DFT results

DFT (PBEsol) predicts that Co substituting for Ni in Sc3Ni2Ga (P4/mmm) (1 in 8) has a ΔE_sub of 0.3 eV.
r2SCAN meta-GGA predicts that the neutral selenium vacancy (V_Se) (site 2 of 2) in trigonal Pb₆S₂Se₃Te (P-3m1) (36-site supercell) has a calculated largest energy gap near the Fermi level of 0.401 eV and a calculated energy separation between the highest filled and lowest empty states of 0.401 eV.
DFT (PBEsol) predicts that a tetragonal Sc-Ru-Ga compound Sc₅Ru₄Ga(101) slab (P4/mmm) (9.4 Å thick film) has a calculated Eg of 0.0 eV.
r2SCAN+rVV10 predicts that the (11-20) surface of hexagonal ZrFeSb (zirconium iron antimonide) (P6₃mc) (10.8 Å thick film) has a net magnetic moment μ of 0.6 μB/atom.
DFT (PBEsol) predicts that tetragonal ordered InAs₀.₂₅Sb₀.₇₅ (I-42m) has a mean atomic volume of 33 Å3/atom.
r2SCAN meta-GGA gives tetragonal ZnHg₂STe₂ (I-4m2) (remark: doubtful: the gap is so narrow that the bands may be crossed or inverted) a calculated Eg (direct) of 0.086 eV.
DFT (PBEsol) predicts that K substituting for Sr in Sr6TiO8 (Fm-3m) (1 in 12) (remark: doubtful) has a total magnetic moment per cell of 0.998 μ_B.
r2SCAN meta-GGA gives a monoclinic Mg-Mn compound Mg₁₃Mn(110) slab (C2/m) (14.2 Å thick film) (remark: not the ground state) a work function Φ of 3.8 eV.
r2SCAN+SOC predicts that a neutral Nb vacancy in Ti4NbC3N2 (R-3m) (40-atom cell, from the pure elements) (remark: doubtful: it includes the strain energy of another functional's geometry) has an E_f of 5.7 eV.
MACE-MPA-0 (machine-learned potential) predicts that the neutral calcium vacancy (V_Ca) (4-fold site) in triclinic Sr-Ca-Zn compound Sr₂Ca₃Zn₂ (P-1) (35-atom supercell, referenced to the pure elements) has an E_f of 1.1 eV.
DFT (PBEsol) gives hexagonal Ba-Sr-Ag compound BaSr₂Ag₆ (P6/mmm) a bulk elastic modulus of 42 GPa.
r2SCAN+SOC gives the (10-10) surface of Bi2AsTe (R-3m) (5.2 Å film) a work function Φ of 4.2 eV.